Relaxed structures from a DFT study of CHF3 adsorbed on bare wurtzite ZnO(10-10)

They can include metastable forms and reference structures, such as a clean host or a free molecule. Learned potentials proposed many of the starting structures, and made any amorphous part.

A slab (CF3HO64Zn64), relaxed in r2SCAN+rVV10 with the first 64 atoms held:
133
Lattice="12.9027 0 0 0 10.3924 0 0 0 26" pbc="T T F"
O 1.611 1.972 5
O 4.837 1.972 5
O 8.062 1.972 5
O 11.288 1.972 5
O 1.611 7.168 5
O 4.837 7.168 5
O 8.062 7.168 5
O 11.288 7.168 5
Zn 1.607 0.163 5.344
Zn 4.833 0.163 5.344
Zn 8.059 0.163 5.344
Zn 11.284 0.163 5.344
Zn 1.607 5.359 5.344
Zn 4.833 5.359 5.344
Zn 8.059 5.359 5.344
Zn 11.284 5.359 5.344
Zn 3.224 2.578 5.815
Zn 6.45 2.578 5.815
Zn 9.675 2.578 5.815
Zn 12.901 2.578 5.815
Zn 3.224 7.774 5.815
Zn 6.45 7.774 5.815
Zn 9.675 7.774 5.815
Zn 12.901 7.774 5.815
O 3.22 4.541 5.964
O 6.446 4.541 5.964
O 9.671 4.541 5.964
O 12.897 4.541 5.964
O 3.22 9.737 5.964
O 6.446 9.737 5.964
O 9.671 9.737 5.964
O 12.897 9.737 5.964
O 0.003 1.941 7.765
O 3.228 1.941 7.765
O 6.454 1.941 7.765
O 9.68 1.941 7.765
O 0.003 7.137 7.765
O 3.228 7.137 7.765
O 6.454 7.137 7.765
O 9.68 7.137 7.765
Zn -0.001 5.179 7.878
Zn 3.225 5.179 7.878
Zn 6.45 5.179 7.878
Zn 9.676 5.179 7.878
Zn -0.001 10.376 7.878
Zn 3.225 10.376 7.878
Zn 6.45 10.376 7.878
Zn 9.676 10.376 7.878
Zn 1.616 2.556 8.675
Zn 4.841 2.556 8.675
Zn 8.067 2.556 8.675
Zn 11.293 2.556 8.675
Zn 1.616 7.752 8.675
Zn 4.841 7.752 8.675
Zn 8.067 7.752 8.675
Zn 11.293 7.752 8.675
O 1.612 4.53 8.758
O 4.838 4.53 8.758
O 8.064 4.53 8.758
O 11.289 4.53 8.758
O 1.612 9.726 8.758
O 4.838 9.726 8.758
O 8.064 9.726 8.758
O 11.289 9.726 8.758
O 1.615 1.937 10.56
O 4.839 1.937 10.56
O 8.061 1.934 10.563
O 11.297 1.934 10.564
Zn 1.607 5.151 10.64
Zn 4.845 5.151 10.64
Zn 8.066 5.153 10.641
Zn 11.29 5.153 10.641
O 1.607 7.127 10.556
O 4.848 7.127 10.556
O 8.066 7.13 10.56
O 11.291 7.13 10.56
Zn 1.602 10.359 10.631
Zn 4.851 10.359 10.631
Zn 8.062 10.352 10.646
Zn 11.294 10.352 10.646
Zn 3.227 2.594 11.448
Zn 9.679 2.579 11.44
Zn -0.001 7.781 11.441
Zn 3.227 7.759 11.426
Zn 6.455 7.781 11.441
Zn 9.679 7.78 11.439
Zn 0.008 2.579 11.459
Zn 6.447 2.579 11.458
O 3.227 4.55 11.543
O 3.227 9.721 11.513
O 6.456 4.538 11.552
O 9.678 4.538 11.551
O 12.9 4.538 11.552
O 0.005 9.739 11.566
O 6.448 9.739 11.566
O 9.678 9.738 11.556
O 3.228 1.944 13.34
O 3.227 7.146 13.343
O 0.013 1.946 13.371
O 6.442 1.946 13.37
O 9.679 1.946 13.357
O 0.004 7.145 13.355
O 6.451 7.146 13.355
O 9.679 7.142 13.353
Zn 3.227 10.374 13.401
Zn 0.006 5.175 13.499
Zn 3.227 5.173 13.492
Zn 6.449 5.175 13.498
Zn 9.679 5.176 13.497
Zn 0.017 10.377 13.52
Zn 6.438 10.378 13.519
Zn 9.678 10.376 13.506
Zn 1.627 2.751 14.041
Zn 4.829 2.753 14.039
Zn 8.061 2.764 13.972
Zn 11.296 2.764 13.972
Zn 1.616 7.962 13.964
Zn 4.839 7.962 13.963
Zn 8.067 7.961 13.969
Zn 11.291 7.961 13.969
O 1.617 4.58 14.313
O 4.838 4.58 14.312
O 8.065 4.575 14.313
O 11.292 4.574 14.314
O 1.651 9.774 14.33
O 4.804 9.774 14.33
O 8.059 9.77 14.32
O 11.298 9.77 14.32
H 3.241 0.204 15.979
F 2.147 1.882 16.258
F 4.327 1.888 16.254
C 3.24 1.128 16.556
F 3.243 0.926 17.863

A slab (CF3HO64Zn64), relaxed in r2SCAN+rVV10 with the first 64 atoms held:
133
Lattice="12.9027 0 0 0 10.3924 0 0 0 26" pbc="T T F"
O 1.611 1.972 5
O 4.837 1.972 5
O 8.062 1.972 5
O 11.288 1.972 5
O 1.611 7.168 5
O 4.837 7.168 5
O 8.062 7.168 5
O 11.288 7.168 5
Zn 1.607 0.163 5.344
Zn 4.833 0.163 5.344
Zn 8.059 0.163 5.344
Zn 11.284 0.163 5.344
Zn 1.607 5.359 5.344
Zn 4.833 5.359 5.344
Zn 8.059 5.359 5.344
Zn 11.284 5.359 5.344
Zn 3.224 2.578 5.815
Zn 6.45 2.578 5.815
Zn 9.675 2.578 5.815
Zn 12.901 2.578 5.815
Zn 3.224 7.774 5.815
Zn 6.45 7.774 5.815
Zn 9.675 7.774 5.815
Zn 12.901 7.774 5.815
O 3.22 4.541 5.964
O 6.446 4.541 5.964
O 9.671 4.541 5.964
O 12.897 4.541 5.964
O 3.22 9.737 5.964
O 6.446 9.737 5.964
O 9.671 9.737 5.964
O 12.897 9.737 5.964
O 0.003 1.941 7.765
O 3.228 1.941 7.765
O 6.454 1.941 7.765
O 9.68 1.941 7.765
O 0.003 7.137 7.765
O 3.228 7.137 7.765
O 6.454 7.137 7.765
O 9.68 7.137 7.765
Zn -0.001 5.179 7.878
Zn 3.225 5.179 7.878
Zn 6.45 5.179 7.878
Zn 9.676 5.179 7.878
Zn -0.001 10.376 7.878
Zn 3.225 10.376 7.878
Zn 6.45 10.376 7.878
Zn 9.676 10.376 7.878
Zn 1.616 2.556 8.675
Zn 4.841 2.556 8.675
Zn 8.067 2.556 8.675
Zn 11.293 2.556 8.675
Zn 1.616 7.752 8.675
Zn 4.841 7.752 8.675
Zn 8.067 7.752 8.675
Zn 11.293 7.752 8.675
O 1.612 4.53 8.758
O 4.838 4.53 8.758
O 8.064 4.53 8.758
O 11.289 4.53 8.758
O 1.612 9.726 8.758
O 4.838 9.726 8.758
O 8.064 9.726 8.758
O 11.289 9.726 8.758
O 1.615 1.937 10.56
O 4.839 1.937 10.56
O 8.06 1.934 10.564
O 11.297 1.934 10.564
Zn 1.607 5.151 10.64
Zn 4.845 5.151 10.64
Zn 8.066 5.153 10.641
Zn 11.29 5.153 10.641
O 1.607 7.127 10.556
O 4.848 7.127 10.556
O 8.066 7.13 10.56
O 11.291 7.13 10.56
Zn 1.602 10.359 10.631
Zn 4.851 10.359 10.631
Zn 8.062 10.352 10.646
Zn 11.294 10.352 10.646
Zn 3.227 2.594 11.447
Zn 9.679 2.579 11.44
Zn -0.001 7.781 11.441
Zn 3.227 7.759 11.426
Zn 6.455 7.781 11.441
Zn 9.679 7.78 11.439
Zn 0.008 2.58 11.458
Zn 6.446 2.579 11.458
O 3.226 4.55 11.543
O 3.226 9.721 11.512
O 6.455 4.538 11.552
O 9.678 4.538 11.55
O 12.9 4.538 11.552
O 0.005 9.739 11.566
O 6.448 9.739 11.566
O 9.678 9.738 11.556
O 3.227 1.944 13.34
O 3.227 7.145 13.343
O 0.013 1.946 13.371
O 6.441 1.946 13.371
O 9.679 1.946 13.357
O 0.004 7.146 13.355
O 6.451 7.145 13.355
O 9.679 7.142 13.353
Zn 3.227 10.374 13.4
Zn 0.006 5.175 13.498
Zn 3.227 5.173 13.492
Zn 6.448 5.174 13.498
Zn 9.678 5.176 13.497
Zn 0.017 10.378 13.52
Zn 6.437 10.377 13.519
Zn 9.678 10.375 13.506
Zn 1.626 2.752 14.04
Zn 4.828 2.752 14.04
Zn 8.061 2.764 13.972
Zn 11.296 2.764 13.972
Zn 1.616 7.962 13.964
Zn 4.839 7.961 13.963
Zn 8.067 7.961 13.969
Zn 11.29 7.961 13.969
O 1.616 4.58 14.313
O 4.837 4.58 14.313
O 8.065 4.574 14.314
O 11.292 4.575 14.314
O 1.651 9.774 14.331
O 4.804 9.773 14.329
O 8.059 9.77 14.32
O 11.298 9.77 14.32
H 3.22 0.204 15.975
F 2.142 1.891 16.256
F 4.322 1.878 16.253
C 3.228 1.127 16.554
F 3.228 0.923 17.86

A slab (CF3HO64Zn64), relaxed in r2SCAN+rVV10 with the first 64 atoms held:
133
Lattice="12.9027 0 0 0 10.3924 0 0 0 26" pbc="T T F"
O 1.611 1.972 5
O 4.837 1.972 5
O 8.062 1.972 5
O 11.288 1.972 5
O 1.611 7.168 5
O 4.837 7.168 5
O 8.062 7.168 5
O 11.288 7.168 5
Zn 1.607 0.163 5.344
Zn 4.833 0.163 5.344
Zn 8.059 0.163 5.344
Zn 11.284 0.163 5.344
Zn 1.607 5.359 5.344
Zn 4.833 5.359 5.344
Zn 8.059 5.359 5.344
Zn 11.284 5.359 5.344
Zn 3.224 2.578 5.815
Zn 6.45 2.578 5.815
Zn 9.675 2.578 5.815
Zn 12.901 2.578 5.815
Zn 3.224 7.774 5.815
Zn 6.45 7.774 5.815
Zn 9.675 7.774 5.815
Zn 12.901 7.774 5.815
O 3.22 4.541 5.964
O 6.446 4.541 5.964
O 9.671 4.541 5.964
O 12.897 4.541 5.964
O 3.22 9.737 5.964
O 6.446 9.737 5.964
O 9.671 9.737 5.964
O 12.897 9.737 5.964
O 0.003 1.941 7.765
O 3.228 1.941 7.765
O 6.454 1.941 7.765
O 9.68 1.941 7.765
O 0.003 7.137 7.765
O 3.228 7.137 7.765
O 6.454 7.137 7.765
O 9.68 7.137 7.765
Zn -0.001 5.179 7.878
Zn 3.225 5.179 7.878
Zn 6.45 5.179 7.878
Zn 9.676 5.179 7.878
Zn -0.001 10.376 7.878
Zn 3.225 10.376 7.878
Zn 6.45 10.376 7.878
Zn 9.676 10.376 7.878
Zn 1.616 2.556 8.675
Zn 4.841 2.556 8.675
Zn 8.067 2.556 8.675
Zn 11.293 2.556 8.675
Zn 1.616 7.752 8.675
Zn 4.841 7.752 8.675
Zn 8.067 7.752 8.675
Zn 11.293 7.752 8.675
O 1.612 4.53 8.758
O 4.838 4.53 8.758
O 8.064 4.53 8.758
O 11.289 4.53 8.758
O 1.612 9.726 8.758
O 4.838 9.726 8.758
O 8.064 9.726 8.758
O 11.289 9.726 8.758
O 1.622 1.931 10.556
O 4.84 1.934 10.56
O 8.065 1.934 10.56
O 11.284 1.931 10.556
Zn 1.625 5.163 10.631
Zn 4.836 5.156 10.646
Zn 8.068 5.156 10.646
Zn 11.279 5.163 10.631
O 1.613 7.133 10.56
O 4.834 7.13 10.564
O 8.071 7.13 10.564
O 11.292 7.133 10.56
Zn 1.619 10.347 10.64
Zn 4.84 10.349 10.641
Zn 8.064 10.349 10.641
Zn 11.284 10.347 10.64
Zn 0.001 2.562 11.426
Zn 3.229 2.584 11.441
Zn 6.453 2.583 11.439
Zn 9.676 2.584 11.441
Zn 0.001 7.79 11.447
Zn 6.452 7.775 11.44
O 0.001 4.525 11.512
Zn 3.22 7.776 11.459
Zn 9.685 7.776 11.458
O 0.001 9.746 11.543
O 3.222 4.543 11.566
O 6.452 4.541 11.556
O 9.682 4.543 11.566
O 3.23 9.735 11.552
O 6.452 9.734 11.55
O 9.674 9.734 11.552
O 0.001 1.949 13.342
O 0.001 7.14 13.34
O 3.225 1.949 13.355
O 6.452 1.946 13.352
O 9.68 1.949 13.355
Zn 0.001 5.178 13.4
O 3.215 7.142 13.371
O 6.452 7.142 13.357
O 9.689 7.142 13.371
Zn 3.211 5.181 13.52
Zn 6.452 5.179 13.506
Zn 9.693 5.181 13.52
Zn 0.001 10.369 13.492
Zn 3.222 10.371 13.498
Zn 6.452 10.372 13.497
Zn 9.682 10.371 13.498
Zn 1.612 2.766 13.963
Zn 4.841 2.764 13.969
Zn 8.064 2.765 13.969
Zn 11.293 2.765 13.963
Zn 1.602 7.947 14.04
Zn 11.302 7.948 14.04
Zn 4.835 7.96 13.972
Zn 8.069 7.96 13.972
O 1.577 4.577 14.33
O 4.833 4.573 14.32
O 8.071 4.574 14.32
O 11.327 4.577 14.329
O 1.611 9.775 14.313
O 4.839 9.77 14.314
O 8.066 9.77 14.314
O 11.293 9.776 14.313
H 12.897 5.397 15.976
F 1.08 7.08 16.256
F 11.803 7.075 16.253
C 12.895 6.321 16.554
F 12.893 6.117 17.86
